First-principles data

formula; symmetry; case; theory; remark; result
the gas-phase dissociative ionization e⁻ + CFI → CF + I⁺ + 2 e⁻; -; -; ωB97M-V//ωB97X-D3(BJ); -; minimum energy thermochemically required for the reaction at 0 K 12.18 eV
wurtzite Al0.67Sc0.33N with Mg on 8.33% of the cation sites and Si on 8.33% of the cation sites; -; stress-free, one quasi-random Al24Sc16Si4Mg4N48 cell; r2SCAN+rVV10; -; "mean BEC of Al perpendicular to c 2.65 e; average Born effective charge of Al along the c axis 2.76 e; mean BEC of Sc perpendicular to c 2.98 e; average Born effective charge of Sc along the c axis 3.25 e; mean BEC of Si perpendicular to c 3.21 e; average Born effective charge of Si along the c axis 3.38 e"
otherwise H-terminated Si(110); -; band of the Si-H stretch of SiH bonded to three Si (2 modes per cell) at the reacting site after the step SiH3Cl(g) → SiH3* + Cl* (at two bonded surface atoms (bare Si and bare Si)), cell area 1.3 nm²; rev-vdW-DF2; the product may have lower forms; average bond length for the stretching mode 1.503 Å
dissociation of Al(CH3)3* into Al(CH3)2* and CH3* on the Rh(111) surface precovered with CH3 at 7.0 nm⁻²; -; surface cell area 1.01 nm²; harmonic transition-state theory on r2SCAN+rVV10//rev-vdW-DF2; "the same calculation in rev-vdW-DF2 missed its lab check on clean surfaces' barriers; the saddle has no imaginary mode on a rigid slab; the saddle is mainly another motion than the bond's breaking; the slab's lower magnetic state isn't used; may be too fast, as any rise to the separated fragments isn't counted"; "log10 of the forward rate constant in s⁻¹ at 200 °C 4.7; log10 of the forward rate constant in s⁻¹ at 300 °C 5.6; log10 of the forward rate constant in s⁻¹ at 400 °C 6.1; log10(reaction probability per collision from the gas) at 300 °C, site blocking by the layer ignored -7.5"
an isolated pair of neutral La and Tl atoms; -; lowest electronic state found, spin-unrestricted; scalar-relativistic r2SCAN; -; net number of unpaired spins at a separation of 2.8 Å 4
reaction Ru(C6H6)(tmm)(g) + 8 N2O(g) → Ru(s) + C6H6(g) + 4 CO2(g) + 3 H2(g) + 8 N2(g); -; tmm: trimethylenemethane; rev-vdW-DF2; this method missed its lab check, putting depositions too far uphill; "E_elec(products) − E_elec(reactants) -19.57 eV; reaction free energy at 200 °C with each gas at 1 bar -25.07 eV; reaction free energy at 300 °C with each gas at 1 bar -26.04 eV; reaction free energy at 400 °C with each gas at 1 bar -27.02 eV"
amorphous In-Ga-Zn oxide (In:Ga:Zn = 1:4:1); -; "O atom (bonded to 4 Ga; 2.84 Å from the defect) at interstitial H (charge -1; as a hydroxyl; nearest metals Ga at 2.6 Å, In at 2.7 Å, In at 2.8 Å, In at 2.9 Å and Zn at 2.9 Å)"; r2SCAN meta-GGA; "such values missed their lab check; a learned potential made the glass; metals trap two of the electrons, and in HSE06 such forms are almost never as stable as charge +1; includes a lasting rearrangement of the glass"; "¹⁷O quadrupolar coupling constant C_Q 4.19 MHz; asymmetry parameter of the nuclear quadrupole interaction 0.17"
V_O+H complex in a-InZnO with In:Zn = 2:1; -; average over 6 sites with 3 In around the site; HSE06 hybrid DFT; "a learned potential made the glass; not checked against measurements; leaves out levels buried in the valence band; some of its traps are shallow in r2SCAN, and may ionise in a larger cell"; occupied Kohn–Sham defect level relative to the CBM, q = -1 -0.55 eV
pseudomorphic Ru film on Rh(110); -; -; r2SCAN+rVV10; -; film strain from lattice misfit, fcc (110) at the same volume per atom as the unstrained state (positive for tension) 0.5 %
Sr:ZrO2 in the antipolar Pbca phase, 6.25 cation% Sr, with compensating V_O on 3.12% of O sites; -; fully relaxed, single Zr30Sr2O62 SQS; r2SCAN meta-GGA; not checked against measurements; E − E_Pca2_1 -19.9 meV per formula unit
hydroxylated α-Al2O3(0001), with 15.3 bridging OH per nm²; -; adsorbed product of the step O-H* + Hf(OtBu)4 → O-Hf(OtBu)3* + tBuOH, coverage 0.73 per nm²; r2SCAN on r2SCAN+rVV10 geometries; the product may have lower forms; adsorbate-induced vacuum level shift relative to the adsorbate-free surface 0.44 eV
hydroxylated β-Ga2O3(010) surface with 5.8 terminal and 5.8 bridging OH groups per nm²; -; "band of the O-H stretch of hydrogen-bonded OH bonded to two Ga (the 2nd highest in wavenumber of 4 such; 2 modes per cell), cell area 1.4 nm²"; r2SCAN+rVV10; "such values missed their lab check in r2SCAN+rVV10; noisy force constants; rough for a hydrogen-bonded group"; fundamental frequency in the Morse oscillator model 3054 1/cm
wurtzite AlN alloyed with Zn and Hf at 16.7% and 16.7% of the cation sites, respectively; -; (0001) film, -1% biaxial strain, one Al32Zn8Hf8N48 SQS, single-domain; GGA-PBEsol; the same calculation in r2SCAN+rVV10 missed its lab check; effective piezoelectric coefficient d33,f of a clamped film along the film normal 7.30 pm/V
rutile germanium oxide; -; F(O)-V(Ge) complex, charge -2, spin 1/2, about Cs symmetry, nucleus: Ge with 6 O at 1.74 to 1.97 Å, 1.91 Å from the atom with the most spin; HSE06 hybrid DFT; the isotropic part lacks core polarization; "isotropic ⁷³Ge hyperfine constant 10.3 MHz; ⁷³Ge dipolar hyperfine constant T (A∥ = a_iso + 2T) 0.34 MHz"
the gas-phase reaction Hf(MeCp)(OH)3 → Hf(MeCp)(OH)2 + OH; -; -; a collision-limit estimate on r2SCAN-D4//PBE0-D3(BJ); not checked against measurements; "upper limit of log10 k∞ (k∞ in s⁻¹) at 200 °C -37.6; upper limit of log10 k∞ (k∞ in s⁻¹) at 300 °C -28.0; upper limit of log10 k∞ (k∞ in s⁻¹) at 400 °C -21.2"
gas-phase dissociative ionization e⁻ + GeMe2Br → GeMeBr⁺ + CH3 + 2 e⁻; -; -; B2GP-PLYP-D3(BJ)//ωB97X-D3(BJ); not checked against measurements; minimum energy thermochemically required for the reaction at 0 K 10.31 eV
O vacancy at the 180° domain wall on (110) in polar orthorhombic (Pca2₁) Hf0.5Zr0.5O2; -; with the tetragonal pattern reversed and the polar layers in register, cations ordered in planes that alternate along c, charge 0, defect at (0.25, 0.75, 0.25) of the non-polar parent's cell, 3-fold O site, one defect per 74 Å² of wall, wall moving with oxygen crossing the cation plane; r2SCAN+rVV10; "not checked against measurements; depends on the cell's width"; "E_a for the wall step through the defect, easier direction 0.215 eV; barrier to the wall stepping through the defect in the less favourable direction 0.456 eV; overall energy barrier for the domain wall to pass the defect, easier direction 0.538 eV; overall energy barrier for the domain wall to pass the defect, harder direction 0.549 eV; activation energy for motion of an equal area of pristine domain wall 0.245 eV"
4H-carborundum; -; point defect As(Si), 4H phase, silicon k position, q = +1, 1×10²⁶ defects/m³, no scattering by free electrons or holes; r2SCAN + T-matrix and Boltzmann transport; this method missed its lab check on dopants that give free carriers; "average phonon-defect scattering rate at 2 THz due to the mass difference only 0.23 ns⁻¹; average phonon-defect scattering rate at 3 THz due to the mass difference only 1.4 ns⁻¹; average phonon-defect scattering rate at 4 THz due to the mass difference only 6.4 ns⁻¹; average phonon-defect scattering rate at 6 THz due to the mass difference only 120 ns⁻¹; average phonon-defect scattering rate at 8 THz due to the mass difference only 120 ns⁻¹; average phonon-defect scattering rate at 12 THz due to the mass difference only 54 ns⁻¹"
SiFN(CH3)2(a) → N(CH3)2(a) + SiF(a) at the Si-terminated TaSi2(10-12) surface; -; -; harmonic transition-state theory on rev-vdW-DF2; this method missed its lab check on barriers; "log10 of the forward rate constant in s⁻¹ at 200 °C 9.4; log10 of the forward rate constant in s⁻¹ at 300 °C 10.1; log10 of the forward rate constant in s⁻¹ at 400 °C 10.6; log10 of the reverse reaction rate per site in s⁻¹ at unit coverages and 300 °C 8.4"
CsCl-type NiAl(110) / 4 atomic planes of bcc W(110) / CsCl-type NiAl(110) junction; -; layers named in order from the bottom, domain matching 4:6:4 in surface cells, strain within 2.9%, close-packed rows offset in azimuth by 16° then 16° relative to the preceding layer; r2SCAN meta-GGA; an idealized interface; "net charge per unit area of the bottom NiAl from Bader analysis 2.1 e/nm²; tungsten net Bader charge per unit area -4.2 e/nm²; areal net Bader charge of the upper NiAl 2.1 e/nm²"
gaseous AlMe(iBu); -; name: isobutyl(methyl)aluminium; B2GP-PLYP-D3(BJ)//ωB97X-D3(BJ); not checked against measurements; "vertical IE 6.70 eV; vertical electron affinity 0.52 eV; adiabatic electron affinity EA_ad 0.89 eV; VDE (anion) 1.14 eV"
SiO⁺ + Br + 2e⁻ channel in electron ionization of gaseous SiOBr; -; -; PBE0-D3(BJ)//ωB97X-D3(BJ); not checked against measurements; minimum energy thermochemically required for the reaction at 0 K 12.87 eV
F⁻ production by DEA to gas-phase SiFCl2Br with SiCl2Br as the neutral fragment; -; -; PBE0-D3(BJ)//ωB97X-D3(BJ); not checked against measurements; minimum energy thermochemically required for the reaction at 0 K 3.03 eV
zinc-blende ZnSe; F-43m; Ni on Zn's site; r2SCAN meta-GGA; -; "number of unpaired electrons per defect of charge +1 3; number of unpaired electrons per defect of charge 0 2; number of unpaired electrons per defect of charge -1 1; local magnetic moment on the Ni atom in charge state +1, within its PAW sphere 1.48 μB; local magnetic moment on the Ni atom in charge state 0, within its PAW sphere 1.43 μB; local magnetic moment on the Ni atom in charge state -1, within its PAW sphere 0.89 μB"
diplatinum silicide; I4/mmm; point defect Pt(i); RPBE + defect scattering theory; "not checked against measurements; may depend on the cell's size; spin-orbit coupling would change it"; orientationally averaged specific residual resistivity (dilute limit) 14.2 μΩ cm per at.%
gas-phase reaction Sb(OiPr)3 → Sb(OH)(OiPr)2 + propene; -; -; ωB97M-V//PBE0-D3(BJ); not checked against measurements; "one-step activation enthalpy at 298 K 243.0 kJ/mol; ΔG^‡ for one step at 298 K, 1 bar 242 kJ/mol; ΔG^‡ for one step at 500 K, 1 bar 241 kJ/mol; ΔG^‡ for one step at 700 K, 1 bar 240 kJ/mol"
a rearranged form of hydroxylated hexagonal La2O3(0001), with OH, after replacing 5.0 OH per nm² by F; -; 1.20 nm² cell; r2SCAN+rVV10; -; vacuum-level shift ΔE_vac from the unmodified surface, with the slab-interior potential as reference 0.58 eV
Ni; Fm-3m; P on Ni's site; RPBE; this method missed its lab check; elastic dipole P, with P_ij = P δ_ij (positive for expansion of the host) -1.4 eV
sublimation 1/2 Cu2(C11H23N2O)2(s) → CuC11H23N2O(g) (C11H23N2O has SMILES CC(C)N=C([N-]C(C)C)OC(C)(C)C); -; crystalline molecular solid, Pbca phase, Z = 4 per primitive cell; rev-vdW-DF2; this method missed its lab check on differences between like compounds; zero-point energy change on sublimation -8.2 kJ/mol
indium gallium zinc oxide; P2/m; Hf(In)-Mg(Zn) complex, Ga and Zn ordered in rows, charge +1, on the In site with 6 O at 2.17 to 2.23 Å, atom: Mg with 5 O at 1.96 to 2.14 Å, part of the defect; HSE06 ΔSCF on r2SCAN geometries; "such values missed their lab check, which had only other elements; the frozen core may make Mg's shifts 10 to 20% too large"; ΔE_B(Mg 2p) relative to Mg_Zn (q = 0) 0.38 eV
methylated amorphous SiO2 (a model of SiOCH), with 2.8 Si-CH3 and 1.4 OH per nm²; -; "reaction [CHO2]* + Ru(tmm)(CO)3 → [CHO2]Ru(tmm)(CO)2* + CO (Ru(tmm)(CO)3 = tricarbonyl(trimethylenemethane)ruthenium) at a full inhibitor layer of HCOOH (bound by HCOOH + OH* → CHO2* + H2O; 1.4 per nm²), 1.45 nm² cell"; ωB97M-V//r2SCAN+rVV10; "not checked against measurements; an unconfirmed saddle; one patch of a glass that a learned potential made; the slab may have a lower form"; "E_TS relative to the separated reactants 1.36 eV; activation energy E_a referenced to the adsorbed state 1.92 eV"
missing oxygen atom in amorphous In-Ga-Zn oxide with In, Ga and Zn in the atomic ratio 1:3:2; -; site-averaged; HSE06 (relaxed in HSE06); "a learned potential made the glass; not checked against measurements"; lowest single-hop migration barrier of the vacancy in charge state +2 0.64 eV